Relaxed structures from a DFT study of the reaction O-H* + ZrCp(NMe2)3 → O-Zr(C5H5)(NMe2)2* + HNMe2 (first ligand exchange) on hydroxylated β-Ga2O3(010), with 5.8 terminal OH and 5.8 bridging OH per nm²

They can include metastable forms and reference structures, such as a clean host or a free molecule. Learned potentials proposed many of the starting structures, and made any amorphous part.

A slab (C9Ga48H48N2O88Zr), relaxed in r2SCAN+rVV10 with the first 64 atoms held:
196
Lattice="11.595 0 0 -2.9132 11.8541 0 0 0 30" pbc="T T F"
H 0.086 2.013 6
H 5.876 2.017 6.003
H 3.481 5.823 6.08
H 9.279 5.826 6.08
H 0.776 6.104 6.14
H 6.575 6.106 6.142
H 3.143 9.469 6.338
H 8.938 9.467 6.337
O 2.661 6.245 6.365
O 8.458 6.245 6.366
O -0.102 5.953 6.536
O 5.697 5.956 6.537
O 2.764 10.25 6.752
O 8.56 10.249 6.75
O -0.211 1.915 6.909
O 5.583 1.913 6.912
H -0.789 7.461 7.335
H 5.008 7.463 7.335
H 4.661 0.448 7.402
H 10.461 0.448 7.402
H -1.98 11.414 7.382
H 3.818 11.414 7.382
H 4.384 3.201 7.571
H 10.173 3.206 7.567
Ga 0.117 4.928 8.009
Ga 5.914 4.929 8.009
Ga 2.827 6.977 7.999
Ga 8.624 6.977 8
O 1.466 0.061 8.066
O 7.263 0.061 8.067
O -1.32 7.886 8.054
O 4.477 7.888 8.054
O 1.3 11.826 8.139
O 7.098 11.827 8.137
O 1.547 3.789 8.156
O 7.344 3.789 8.156
O 4.306 3.982 8.152
O 10.102 3.982 8.155
O 1.374 8.075 8.207
O 7.172 8.075 8.207
Ga 1.709 9.922 8.244
Ga 7.506 9.922 8.243
Ga 1.116 1.959 8.26
Ga 6.912 1.959 8.261
Ga 2.921 4.041 9.534
Ga 8.717 4.042 9.535
Ga 4.236 1.048 9.645
Ga 10.034 1.049 9.644
O 2.686 2.036 9.598
O 8.483 2.036 9.598
O 0.06 5.902 9.586
O 5.857 5.903 9.587
O 2.857 5.961 9.554
O 8.654 5.961 9.555
Ga -0.029 7.827 9.558
Ga 5.768 7.827 9.558
O 0.17 9.835 9.603
O 5.967 9.835 9.604
Ga -1.381 10.825 9.586
Ga 4.416 10.825 9.586
O 2.834 9.941 9.747
O 8.632 9.941 9.747
O 0.026 1.931 9.768
O 5.823 1.93 9.769
O 9.945 3.981 11.046
O -1.292 7.886 11.039
O 4.507 7.877 11.042
O 7.336 3.847 11.131
O 1.544 3.853 11.135
O 4.153 3.983 11.053
Ga -0.037 4.839 11.073
Ga 5.764 4.848 11.081
Ga 2.896 7.005 11.066
Ga 8.699 7.004 11.073
O 1.33 8.017 11.136
O 7.127 8.009 11.144
O 4.274 0.05 11.189
O 10.076 0.041 11.183
Ga 1.331 1.876 11.216
Ga 7.125 1.871 11.221
Ga 1.548 9.993 11.209
Ga 7.347 9.986 11.217
O -1.404 11.818 11.151
O 4.396 11.813 11.157
O 8.575 2.051 12.649
Ga 8.777 4.046 12.564
Ga 2.991 4.05 12.571
O 0.049 5.906 12.573
O 5.842 5.893 12.598
O 2.817 5.967 12.587
O 8.612 5.965 12.589
Ga -0.129 7.822 12.567
Ga 5.672 7.808 12.569
O 0.089 9.811 12.644
Ga 4.349 1.063 12.732
Ga 10.157 1.064 12.719
O 0.173 1.929 12.735
O 2.777 2.066 12.655
O 5.895 9.789 12.656
O 2.707 9.945 12.741
Ga -1.485 10.81 12.698
Ga 4.327 10.804 12.706
O 5.968 1.923 12.755
O 8.506 9.926 12.753
O 4.274 4 14.032
O 10.09 4.003 13.984
O -1.429 7.856 14.017
O 4.39 7.863 14.02
O 7.448 3.911 14.146
Ga 0.071 4.902 14.099
Ga 5.875 4.86 14.119
Ga 8.6 6.935 14.146
Ga 2.791 6.995 14.109
O 1.225 7.963 14.138
O 10.078 0.015 14.231
Ga 1.422 1.903 14.245
Ga 7.23 1.901 14.243
O 1.627 3.915 14.184
O 7.053 7.94 14.201
Ga 7.251 9.947 14.248
Ga 1.434 9.966 14.22
O -1.43 11.834 14.235
O 4.285 0.046 14.266
O 4.388 11.818 14.257
Ga 3.162 4.025 15.537
Ga 9.039 3.983 15.537
Ga 5.497 7.826 15.539
Ga -0.322 7.855 15.532
O 2.809 2.158 15.618
O 8.594 2.154 15.615
O 2.808 5.949 15.639
O 5.866 5.921 15.644
O 0.086 5.971 15.615
O 0.042 9.696 15.597
O 5.852 9.683 15.614
O 0.068 1.945 15.664
O 5.891 2.02 15.694
O 8.658 5.866 15.682
O 2.759 9.848 15.706
Ga 10.046 1.011 15.782
Ga 4.272 1.081 15.815
O 8.544 9.974 15.802
Ga -1.375 10.844 15.793
Ga 4.411 10.781 15.782
H -0.134 2.809 16.117
H 5.355 5.448 16.35
H 3.349 6.438 16.322
H -0.328 5.455 16.353
H 9.177 6.38 16.371
H 2.216 10.256 16.419
H 7.996 10.366 16.517
H 6.366 2.035 16.552
O 10.433 3.992 16.793
O 4.267 4.172 17.018
O -1.405 7.546 17.009
O 4.428 7.543 17.035
O 9.877 0.106 17.306
H 1.488 0.785 17.255
H 6.683 3.974 17.325
H 3.97 8.331 17.342
O -1.122 11.727 17.344
O 1.584 11.848 17.254
H -1.857 8.321 17.354
O 4.233 11.588 17.404
H 10.239 3.457 17.628
H 0.689 11.694 17.621
H 3.281 11.741 17.592
H 3.855 4.571 17.791
H 8.339 3.973 17.994
C 7.296 3.738 18.207
H 0.094 1.203 18.466
N 7.147 2.362 18.641
H 5.024 2.494 18.64
Zr 8.654 0.852 18.732
H 0.571 2.902 18.732
N 10.108 2.447 19.05
H 6.975 4.45 18.985
C -0.078 2.081 19.084
H 5.67 9.557 19.236
C 5.854 2.203 19.297
H 5.682 1.168 19.594
H 10.345 4.433 19.774
C 5.713 10.42 19.885
H 0.255 1.836 20.105
C 9.874 3.478 20.055
H 7.897 10.793 20.069
H 5.787 2.83 20.202
H 8.809 3.654 20.198
H 3.563 10.889 20.222
C 6.884 11.066 20.327
C 4.601 11.133 20.395
H 10.299 3.192 21.029
C 9.413 0.33 21.104
C 8.001 0.367 21.154
H 10.083 1.03 21.58
H 7.402 1.109 21.661

A slab (C9Ga48H48N2O88Zr), relaxed in r2SCAN+rVV10 with the first 64 atoms held:
196
Lattice="11.595 0 0 -2.9132 11.8541 0 0 0 30" pbc="T T F"
H 0.086 2.013 6
H 5.876 2.017 6.003
H 3.481 5.823 6.08
H 9.279 5.826 6.08
H 0.776 6.104 6.14
H 6.575 6.106 6.142
H 3.143 9.469 6.338
H 8.938 9.467 6.337
O 2.661 6.245 6.365
O 8.458 6.245 6.366
O -0.102 5.953 6.536
O 5.697 5.956 6.537
O 2.764 10.25 6.752
O 8.56 10.249 6.75
O -0.211 1.915 6.909
O 5.583 1.913 6.912
H -0.789 7.461 7.335
H 5.008 7.463 7.335
H 4.661 0.448 7.402
H 10.461 0.448 7.402
H -1.98 11.414 7.382
H 3.818 11.414 7.382
H 4.384 3.201 7.571
H 10.173 3.206 7.567
Ga 0.117 4.928 8.009
Ga 5.914 4.929 8.009
Ga 2.827 6.977 7.999
Ga 8.624 6.977 8
O 1.466 0.061 8.066
O 7.263 0.061 8.067
O -1.32 7.886 8.054
O 4.477 7.888 8.054
O 1.3 11.826 8.139
O 7.098 11.827 8.137
O 1.547 3.789 8.156
O 7.344 3.789 8.156
O 4.306 3.982 8.152
O 10.102 3.982 8.155
O 1.374 8.075 8.207
O 7.172 8.075 8.207
Ga 1.709 9.922 8.244
Ga 7.506 9.922 8.243
Ga 1.116 1.959 8.26
Ga 6.912 1.959 8.261
Ga 2.921 4.041 9.534
Ga 8.717 4.042 9.535
Ga 4.236 1.048 9.645
Ga 10.034 1.049 9.644
O 2.686 2.036 9.598
O 8.483 2.036 9.598
O 0.06 5.902 9.586
O 5.857 5.903 9.587
O 2.857 5.961 9.554
O 8.654 5.961 9.555
Ga -0.029 7.827 9.558
Ga 5.768 7.827 9.558
O 0.17 9.835 9.603
O 5.967 9.835 9.604
Ga -1.381 10.825 9.586
Ga 4.416 10.825 9.586
O 2.834 9.941 9.747
O 8.632 9.941 9.747
O 0.026 1.931 9.768
O 5.823 1.93 9.769
O 4.151 3.978 11.048
O 9.944 3.984 11.05
O -1.293 7.879 11.041
O 4.504 7.881 11.04
O 1.543 3.849 11.131
O 7.337 3.85 11.133
Ga -0.037 4.839 11.071
Ga 5.761 4.841 11.072
Ga 2.896 7.005 11.07
Ga 8.695 7.001 11.077
O 1.33 8.015 11.139
O 7.126 8.013 11.142
O 4.275 0.047 11.187
O 10.072 0.042 11.181
Ga 1.334 1.868 11.213
Ga 7.128 1.87 11.22
Ga 1.549 9.991 11.213
Ga 7.349 9.988 11.213
O -1.401 11.811 11.158
O 4.397 11.813 11.159
Ga 2.983 4.046 12.561
Ga 8.776 4.049 12.568
O 0.05 5.904 12.572
O 5.841 5.901 12.578
O 2.819 5.963 12.588
O 8.606 5.967 12.6
Ga -0.13 7.819 12.568
Ga 5.668 7.815 12.566
O 0.091 9.799 12.648
Ga 4.356 1.064 12.729
Ga 10.151 1.069 12.714
O 0.174 1.92 12.726
O 5.972 1.92 12.744
O 2.777 2.058 12.657
O 8.574 2.061 12.653
O 5.888 9.794 12.655
O 2.71 9.943 12.747
O 8.508 9.93 12.747
Ga -1.478 10.811 12.715
Ga 4.323 10.815 12.715
O 4.283 4.007 14.008
O 10.079 4.014 13.996
O -1.415 7.844 14.028
O 4.384 7.85 14.023
Ga 0.072 4.894 14.094
Ga 5.874 4.887 14.099
Ga 2.8 6.958 14.132
O 4.267 0.029 14.248
O 10.059 0.019 14.222
Ga 1.41 1.897 14.242
O 1.636 3.917 14.161
O 7.432 3.912 14.171
Ga 8.6 6.948 14.156
O 1.248 7.946 14.161
O 7.044 7.942 14.184
Ga 1.447 9.955 14.229
Ga 7.239 9.951 14.23
Ga 7.213 1.908 14.258
O -1.442 11.822 14.272
O 4.367 11.832 14.268
Ga 3.183 3.994 15.514
Ga 9.031 3.985 15.548
Ga -0.294 7.845 15.538
Ga 5.495 7.844 15.535
O 0.021 2.006 15.587
O 5.814 1.968 15.636
O 2.769 2.155 15.63
O 8.58 2.157 15.629
O 5.895 5.946 15.626
O 0.103 5.951 15.616
O 0.05 9.694 15.578
O 5.84 9.697 15.609
O 2.846 5.895 15.67
O 8.663 5.877 15.694
O 2.757 9.895 15.749
Ga 4.203 1.033 15.803
Ga 10.038 1.025 15.766
O 8.515 9.919 15.753
Ga -1.405 10.785 15.81
Ga 4.41 10.809 15.806
H -0.138 2.842 16.09
H 5.787 2.726 16.245
H -0.316 5.456 16.362
H 5.433 5.46 16.35
H 3.386 6.391 16.352
H 9.179 6.378 16.389
H 2.21 10.322 16.451
H 7.978 10.318 16.474
O 10.386 4.015 16.841
O 4.475 4.048 16.88
O -1.345 7.542 17.031
O 4.427 7.537 17.026
O 10.09 0.104 17.29
H 3.946 8.313 17.329
O 1.526 11.841 17.263
O 4.39 11.626 17.438
H -1.679 8.327 17.473
O -1.21 11.415 17.486
H 6.406 0.095 17.631
H 10.232 3.481 17.669
H 0.656 11.666 17.668
H 0.917 0.028 17.791
H 6.681 3.604 17.793
H 4.174 4.026 17.792
H 0.378 1.738 17.991
H 8.373 3.759 18.312
C 7.377 3.458 18.636
Zr 8.92 0.698 18.841
C 0.153 2.201 18.95
H 5.258 1.93 18.994
H 0.649 3.185 18.951
H 6.026 9.351 18.972
N 7.37 2.104 19.139
N 10.312 2.343 19.139
H 7.061 4.178 19.41
H 0.631 1.609 19.749
C 6.076 1.825 19.727
C 6.12 10.14 19.705
H 8.308 10.539 19.736
H 6.02 0.807 20.115
H 10.452 4.242 20.077
C 7.318 10.761 20.111
C 10.107 3.219 20.29
H 4.006 10.51 20.293
C 5.051 10.762 20.395
H 5.854 2.515 20.558
H 9.055 3.26 20.568
C 6.994 11.778 21.039
H 10.675 2.872 21.168
C 5.59 11.771 21.224
H 10.608 0.586 21.525
H 7.945 0.585 21.862

A slab (C9Ga48H48N2O88Zr), relaxed in r2SCAN+rVV10 with the first 64 atoms held:
196
Lattice="11.595 0 0 -2.9132 11.8541 0 0 0 30" pbc="T T F"
H 0.086 2.013 6
H 5.876 2.017 6.003
H 3.481 5.823 6.08
H 9.279 5.826 6.08
H 0.776 6.104 6.14
H 6.575 6.106 6.142
H 3.143 9.469 6.338
H 8.938 9.467 6.337
O 2.661 6.245 6.365
O 8.458 6.245 6.366
O -0.102 5.953 6.536
O 5.697 5.956 6.537
O 2.764 10.25 6.752
O 8.56 10.249 6.75
O -0.211 1.915 6.909
O 5.583 1.913 6.912
H -0.789 7.461 7.335
H 5.008 7.463 7.335
H 4.661 0.448 7.402
H 10.461 0.448 7.402
H -1.98 11.414 7.382
H 3.818 11.414 7.382
H 4.384 3.201 7.571
H 10.173 3.206 7.567
Ga 0.117 4.928 8.009
Ga 5.914 4.929 8.009
Ga 2.827 6.977 7.999
Ga 8.624 6.977 8
O 1.466 0.061 8.066
O 7.263 0.061 8.067
O -1.32 7.886 8.054
O 4.477 7.888 8.054
O 1.3 11.826 8.139
O 7.098 11.827 8.137
O 1.547 3.789 8.156
O 7.344 3.789 8.156
O 4.306 3.982 8.152
O 10.102 3.982 8.155
O 1.374 8.075 8.207
O 7.172 8.075 8.207
Ga 1.709 9.922 8.244
Ga 7.506 9.922 8.243
Ga 1.116 1.959 8.26
Ga 6.912 1.959 8.261
Ga 2.921 4.041 9.534
Ga 8.717 4.042 9.535
Ga 4.236 1.048 9.645
Ga 10.034 1.049 9.644
O 2.686 2.036 9.598
O 8.483 2.036 9.598
O 0.06 5.902 9.586
O 5.857 5.903 9.587
O 2.857 5.961 9.554
O 8.654 5.961 9.555
Ga -0.029 7.827 9.558
Ga 5.768 7.827 9.558
O 0.17 9.835 9.603
O 5.967 9.835 9.604
Ga -1.381 10.825 9.586
Ga 4.416 10.825 9.586
O 2.834 9.941 9.747
O 8.632 9.941 9.747
O 0.026 1.931 9.768
O 5.823 1.93 9.769
O 4.152 3.981 11.047
O 9.947 3.983 11.048
O -1.291 7.88 11.041
O 4.504 7.882 11.039
O 7.338 3.848 11.13
O 1.543 3.851 11.133
Ga -0.036 4.842 11.075
Ga 5.764 4.841 11.071
Ga 2.898 7.004 11.07
Ga 8.696 7.004 11.073
O 1.331 8.015 11.142
O 7.128 8.015 11.141
O 4.271 0.046 11.189
O 10.077 0.044 11.183
Ga 1.329 1.872 11.217
Ga 7.128 1.867 11.216
Ga 1.552 9.991 11.215
Ga 7.348 9.99 11.218
O -1.402 11.816 11.153
O 4.397 11.81 11.16
O 8.573 2.059 12.646
Ga 2.985 4.046 12.559
Ga 8.778 4.045 12.564
O 0.05 5.903 12.581
O 5.847 5.908 12.571
O 2.811 5.961 12.588
O 8.612 5.963 12.591
Ga -0.128 7.819 12.569
Ga 5.671 7.823 12.564
Ga 4.35 1.058 12.736
Ga 10.151 1.067 12.721
O 0.168 1.934 12.734
O 5.967 1.914 12.735
O 2.777 2.064 12.663
O 0.093 9.798 12.653
O 5.892 9.795 12.654
Ga -1.477 10.809 12.702
Ga 4.325 10.811 12.718
O 2.709 9.942 12.751
O 8.51 9.93 12.754
O 4.283 4.019 14.003
O 10.086 4.004 13.997
O -1.418 7.845 14.022
O 4.383 7.84 14.016
Ga 0.07 4.896 14.106
Ga 5.878 4.893 14.089
Ga 8.599 6.942 14.145
Ga 2.797 6.955 14.133
O 10.067 0.023 14.228
Ga 1.402 1.907 14.249
Ga 7.211 1.905 14.24
O 1.63 3.913 14.179
O 7.433 3.916 14.153
O 1.242 7.942 14.173
O 7.056 7.95 14.184
Ga 1.45 9.949 14.239
O -1.438 11.839 14.237
O 4.261 0.024 14.261
Ga 7.259 9.956 14.254
O 4.365 11.83 14.27
Ga 3.197 3.999 15.517
Ga 9.02 3.981 15.534
Ga -0.316 7.846 15.54
Ga 5.494 7.839 15.529
O 5.802 2.002 15.595
O 2.781 2.162 15.645
O 8.571 2.155 15.604
O 0.086 5.947 15.64
O 5.902 5.948 15.619
O 0.042 9.69 15.6
O 5.84 9.681 15.591
O 0.034 1.963 15.658
O 2.842 5.893 15.675
O 8.659 5.869 15.675
O 2.77 9.887 15.745
Ga 4.221 1.03 15.816
Ga 10.011 1.011 15.798
O 8.53 9.98 15.816
Ga -1.388 10.826 15.786
Ga 4.43 10.811 15.81
H -0.133 2.802 16.15
H 5.765 2.763 16.201
H 5.438 5.454 16.339
H -0.341 5.464 16.385
H 3.388 6.397 16.351
H 9.175 6.377 16.37
H 2.235 10.318 16.452
H 7.979 10.47 16.492
O 10.307 3.989 16.884
O 4.516 4.067 16.867
O -1.41 7.545 17.008
O 4.416 7.533 17.016
H 1.49 0.779 17.234
O 7.068 11.828 17.232
O 4.541 0.021 17.292
H -1.883 8.32 17.323
H 3.919 8.308 17.296
O -1.082 11.734 17.314
O 4.383 11.586 17.459
H 10.096 3.418 17.667
H 0.747 11.683 17.666
H 3.467 11.81 17.712
H 7.468 2.478 17.815
H 4.23 4.059 17.784
H 5.793 2.283 18.354
H 0.208 1.148 18.501
H 0.46 2.911 18.625
C 6.821 2.469 18.703
Zr 8.909 0.409 18.947
H 5.959 9.094 18.906
C -0.033 2.035 19.082
H 6.842 3.484 19.135
N 10.118 2.196 19.165
H 8.377 10.23 19.231
N 7.242 1.459 19.649
C 6.219 9.841 19.644
C 7.493 10.428 19.82
H 10.289 4.187 19.877
H 0.422 1.912 20.078
C 9.825 3.227 20.153
H 8.752 3.378 20.252
H 5.294 1.306 20.437
C 5.336 10.431 20.579
H 4.283 10.209 20.683
C 6.336 1.44 20.77
C 7.398 11.38 20.86
H 10.22 2.96 21.147
H 11.112 0.151 21.224
H 6.368 2.385 21.338
C 6.066 11.38 21.331
H 6.569 0.63 21.459
H 8.594 0.16 22.115

A slab (C9Ga48H48N2O88Zr), relaxed in r2SCAN+rVV10 with the first 64 atoms held:
196
Lattice="11.595 0 0 -2.9132 11.8541 0 0 0 30" pbc="T T F"
H 0.086 2.013 6
H 5.876 2.017 6.003
H 3.481 5.823 6.08
H 9.279 5.826 6.08
H 0.776 6.104 6.14
H 6.575 6.106 6.142
H 3.143 9.469 6.338
H 8.938 9.467 6.337
O 2.661 6.245 6.366
O 8.458 6.245 6.366
O -0.102 5.953 6.536
O 5.697 5.956 6.538
O 8.56 10.249 6.75
O 2.764 10.25 6.752
O -0.211 1.915 6.909
O 5.583 1.913 6.912
H -0.789 7.461 7.334
H 5.008 7.463 7.335
H 4.661 0.448 7.402
H 10.461 0.448 7.402
H -1.98 11.414 7.382
H 3.818 11.414 7.382
H 4.384 3.201 7.571
H 10.173 3.206 7.567
Ga 0.117 4.928 8.009
Ga 5.914 4.929 8.009
Ga 2.827 6.977 7.999
Ga 8.624 6.977 8
O 1.466 0.061 8.066
O 7.262 0.062 8.067
O -1.32 7.886 8.054
O 4.476 7.888 8.054
O 1.3 11.826 8.138
O 7.098 11.827 8.137
O 1.547 3.789 8.156
O 7.344 3.789 8.156
O 4.306 3.982 8.152
O 10.102 3.982 8.155
O 1.374 8.075 8.206
O 7.172 8.075 8.206
Ga 1.709 9.922 8.244
Ga 7.506 9.922 8.244
Ga 1.116 1.959 8.26
Ga 6.912 1.959 8.261
Ga 2.921 4.041 9.534
Ga 8.717 4.042 9.535
Ga 4.236 1.048 9.644
Ga 10.034 1.049 9.644
O 2.686 2.036 9.598
O 8.483 2.036 9.598
O 0.06 5.902 9.586
O 5.857 5.903 9.587
O 2.857 5.961 9.554
O 8.654 5.961 9.554
Ga -0.03 7.827 9.558
Ga 5.768 7.827 9.558
O 0.17 9.834 9.603
O 5.967 9.835 9.604
Ga -1.381 10.825 9.586
Ga 4.416 10.825 9.586
O 2.834 9.941 9.747
O 8.632 9.941 9.747
O 0.026 1.931 9.768
O 5.823 1.93 9.769
O 9.945 3.984 11.046
O -1.29 7.889 11.04
O 1.547 3.849 11.126
O 7.335 3.869 11.132
O 4.165 3.99 11.05
Ga -0.033 4.835 11.063
Ga 5.765 4.883 11.125
Ga 2.907 7.011 11.057
Ga 8.695 7.015 11.065
O 4.523 7.869 11.074
O 1.333 8.014 11.136
O 4.282 0.041 11.181
O 10.058 0.04 11.181
Ga 1.331 1.871 11.212
Ga 7.12 1.881 11.21
O 7.123 8.007 11.152
Ga 1.547 9.987 11.207
Ga 7.341 9.978 11.213
O -1.399 11.814 11.152
O 4.388 11.819 11.151
Ga 8.754 4.07 12.547
O 2.779 2.058 12.64
O 8.55 2.075 12.643
Ga 3.01 4.044 12.559
O 0.054 5.908 12.56
O 2.834 5.964 12.564
O 8.632 5.987 12.594
Ga -0.122 7.823 12.562
Ga 5.668 7.802 12.648
O 0.092 9.808 12.637
Ga 4.349 1.067 12.712
Ga 10.127 1.072 12.712
O 0.16 1.902 12.721
O 5.948 1.952 12.727
O 5.849 5.891 12.671
O 5.886 9.79 12.655
O 2.714 9.923 12.743
O 8.497 9.93 12.743
Ga -1.491 10.803 12.698
Ga 4.322 10.806 12.694
O 10.073 3.976 13.966
O -1.383 7.872 14.044
O 1.592 3.847 14.11
O 4.291 3.989 14.051
Ga 0.064 4.867 14.054
Ga 2.849 7.003 14.077
Ga 8.617 7.005 14.124
O 4.455 7.832 14.148
O 4.281 0.045 14.24
O 10.05 0.033 14.227
Ga 1.398 1.874 14.227
Ga 7.183 1.927 14.21
O 7.409 3.948 14.194
O 1.267 7.969 14.151
O 7.06 7.96 14.23
Ga 1.439 9.974 14.213
Ga 7.202 9.957 14.226
O -1.427 11.824 14.245
O 4.346 11.847 14.218
Ga 5.837 4.967 14.29
Ga 3.086 4.003 15.466
Ga 8.982 3.982 15.469
O 2.643 5.829 15.481
Ga -0.209 7.853 15.519
O 0.029 1.948 15.641
O 8.564 2.145 15.589
O 2.785 2.15 15.62
O 0.02 5.915 15.56
O 0.06 9.729 15.57
O 5.79 9.747 15.596
O 5.878 1.979 15.725
O 8.684 5.903 15.653
O 8.528 9.94 15.695
Ga 10.003 1.027 15.78
Ga 4.239 1.057 15.788
Ga 5.592 7.842 15.79
O 2.717 9.908 15.772
Ga -1.402 10.802 15.788
Ga 4.354 10.836 15.766
O 5.768 5.893 15.867
H -0.064 2.747 16.194
H 3.11 6.361 16.209
H -0.362 5.444 16.331
H 9.302 6.304 16.299
H 6.436 1.558 16.42
H 7.999 10.304 16.436
H 2.156 10.346 16.452
O 10.274 4.013 16.852
O 3.954 7.297 16.894
O -1.021 7.56 17.144
H 7.268 3.427 17.163
O 3.807 4.256 17.207
O 4.384 0.069 17.307
O 7.243 0.052 17.252
O 10.166 0.057 17.298
H 8.277 7.587 17.272
H 3.429 7.952 17.361
O -1.259 11.487 17.452
H -1.225 8.367 17.627
H 0.569 11.75 17.641
H 0.854 0.102 17.717
H 9.934 3.839 17.735
H 3.504 11.768 17.738
H 6.376 11.842 17.706
H 3.652 3.5 17.779
N 6.253 7.855 17.798
Zr 5.238 5.772 18.011
C 7.677 8.084 18.021
H 7.908 9.154 17.981
C 7.029 3.917 18.095
H 8.408 5.657 18.211
H 2.169 6.056 18.192
H 5.851 9.875 18.314
C 7.606 5.08 18.638
H 4.503 8.773 18.647
C 5.586 8.864 18.641
H 5.403 2.596 18.833
C 6.017 3.476 18.974
H 7.998 7.743 19.015
C 2.43 6.482 19.16
H 2.141 7.55 19.156
N 3.831 6.285 19.488
H 5.917 8.759 19.683
C 6.939 5.365 19.856
H 1.787 6.001 19.912
C 5.97 4.362 20.067
H 7.161 6.193 20.514
H 5.288 4.296 20.899
C 4.023 6.645 20.877
H 3.683 7.675 21.064
H 5.069 6.598 21.173
H 3.444 5.996 21.553

A slab (C9Ga48H48N2O88Zr), relaxed in r2SCAN+rVV10 with the first 64 atoms held:
196
Lattice="11.595 0 0 -2.9132 11.8541 0 0 0 30" pbc="T T F"
H 0.086 2.013 6
H 5.876 2.017 6.003
H 3.481 5.823 6.08
H 9.279 5.826 6.08
H 0.776 6.104 6.14
H 6.575 6.106 6.142
H 3.143 9.469 6.338
H 8.938 9.467 6.337
O 2.661 6.245 6.366
O 8.458 6.245 6.366
O -0.102 5.953 6.536
O 5.697 5.956 6.538
O 8.56 10.249 6.75
O 2.764 10.25 6.752
O -0.211 1.915 6.909
O 5.583 1.913 6.912
H -0.789 7.461 7.334
H 5.008 7.463 7.335
H 4.661 0.448 7.402
H 10.461 0.448 7.402
H -1.98 11.414 7.382
H 3.818 11.414 7.382
H 4.384 3.201 7.571
H 10.173 3.206 7.567
Ga 0.117 4.928 8.009
Ga 5.914 4.929 8.009
Ga 2.827 6.977 7.999
Ga 8.624 6.977 8
O 1.466 0.061 8.066
O 7.262 0.062 8.067
O -1.32 7.886 8.054
O 4.476 7.888 8.054
O 1.3 11.826 8.138
O 7.098 11.827 8.137
O 1.547 3.789 8.156
O 7.344 3.789 8.156
O 4.306 3.982 8.152
O 10.102 3.982 8.155
O 1.374 8.075 8.206
O 7.172 8.075 8.206
Ga 1.709 9.922 8.244
Ga 7.506 9.922 8.244
Ga 1.116 1.959 8.26
Ga 6.912 1.959 8.261
Ga 2.921 4.041 9.534
Ga 8.717 4.042 9.535
Ga 4.236 1.048 9.644
Ga 10.034 1.049 9.644
O 2.686 2.036 9.598
O 8.483 2.036 9.598
O 0.06 5.902 9.586
O 5.857 5.903 9.587
O 2.857 5.961 9.554
O 8.654 5.961 9.554
Ga -0.03 7.827 9.558
Ga 5.768 7.827 9.558
O 0.17 9.834 9.603
O 5.967 9.835 9.604
Ga -1.381 10.825 9.586
Ga 4.416 10.825 9.586
O 2.834 9.941 9.747
O 8.632 9.941 9.747
O 0.026 1.931 9.768
O 5.823 1.93 9.769
O 4.151 3.975 11.043
O 9.947 3.979 11.048
O -1.295 7.879 11.04
O 4.507 7.885 11.043
O 1.54 3.846 11.132
O 7.339 3.846 11.136
Ga -0.035 4.838 11.068
Ga 5.761 4.837 11.067
Ga 2.899 7.01 11.065
Ga 8.693 7.001 11.074
O 1.329 8.016 11.139
O 7.128 8.016 11.14
O 4.276 0.049 11.189
O 10.073 0.047 11.189
Ga 1.328 1.867 11.22
Ga 7.129 1.867 11.223
Ga 1.548 9.995 11.211
Ga 7.348 9.992 11.215
O -1.403 11.812 11.158
O 4.397 11.812 11.158
Ga 2.984 4.041 12.556
Ga 8.784 4.039 12.564
O 0.05 5.903 12.568
O 5.848 5.906 12.564
O 2.816 5.961 12.577
O 8.614 5.959 12.595
Ga -0.131 7.82 12.564
Ga 5.674 7.821 12.573
O 0.087 9.803 12.647
Ga 4.355 1.069 12.732
Ga 10.151 1.056 12.738
O 0.173 1.916 12.746
O 5.977 1.916 12.749
O 2.776 2.057 12.654
O 8.577 2.056 12.663
O 5.886 9.801 12.656
O 2.704 9.942 12.745
Ga -1.483 10.815 12.716
Ga 4.317 10.816 12.717
O 8.502 9.94 12.751
O 4.304 4.002 13.979
O 10.096 4.004 14.001
O -1.413 7.846 14.026
O 4.379 7.848 14.028
Ga 0.091 4.884 14.081
Ga 5.887 4.896 14.08
Ga 2.792 6.966 14.11
Ga 8.593 6.966 14.134
O 1.646 3.905 14.161
O 7.441 3.91 14.175
O 1.239 7.947 14.155
O 7.036 7.943 14.162
Ga 7.232 9.945 14.24
Ga 1.436 9.97 14.226
O 4.262 0.041 14.254
O 10.062 0.022 14.261
Ga 1.416 1.896 14.258
Ga 7.209 1.887 14.269
O -1.439 11.826 14.269
O 4.365 11.817 14.274
Ga 3.243 3.984 15.509
Ga 9.012 3.992 15.514
Ga -0.279 7.846 15.523
O 0.025 1.966 15.646
O 2.787 2.163 15.631
O 8.585 2.166 15.637
O 0.116 5.94 15.606
O 2.857 5.885 15.633
O 5.918 5.954 15.609
Ga 5.456 7.837 15.563
O 0.04 9.697 15.583
O 5.836 9.674 15.615
O 5.819 1.973 15.655
O 8.676 5.895 15.674
O 2.724 9.9 15.722
O 8.536 9.878 15.746
Ga 4.213 1.024 15.828
Ga 10.01 1.022 15.821
Ga -1.41 10.795 15.81
Ga 4.381 10.771 15.818
H -0.023 2.739 16.236
H 5.77 2.744 16.25
H 5.454 5.409 16.3
H -0.354 5.456 16.327
H 3.381 6.402 16.305
H 9.226 6.383 16.35
H 2.193 10.285 16.456
H 8.003 10.289 16.466
O 4.549 4.056 16.854
O 10.327 4.051 16.879
O 4.333 7.598 17.033
O -1.281 7.515 17.051
O 10.231 0 17.297
O 1.508 11.845 17.295
O 4.559 11.617 17.399
H 7.633 7.492 17.47
H -1.659 8.303 17.452
O -1.258 11.511 17.455
H 0.832 0.08 17.73
H 6.648 0.189 17.665
H 4.204 4.441 17.697
H 0.628 11.705 17.69
H 6.433 11.726 17.682
H 10.006 4.047 17.785
H 1.658 5.627 17.796
H 7.57 5.04 18.038
H 1.877 3.959 18.365
C 7.254 7.658 18.492
H 6.691 8.601 18.477
C 1.972 5.021 18.647
H 2.245 9.451 18.83
N 6.427 6.557 18.94
Zr 4.446 7.112 18.93
N 3.33 5.347 19.039
C 7.159 5.319 19.024
H 8.126 7.817 19.144
H 4.755 10.253 19.191
H 6.513 4.501 19.348
H 1.262 5.197 19.469
C 2.92 9.071 19.585
H 8.006 5.387 19.724
C 4.259 9.493 19.779
H 3.872 3.577 20.081
C 3.721 4.652 20.255
C 2.634 8.068 20.537
H 4.676 5.041 20.64
H 1.698 7.538 20.641
C 4.797 8.752 20.857
H 2.975 4.77 21.055
C 3.795 7.869 21.322
H 5.799 8.838 21.252
H 3.899 7.164 22.134
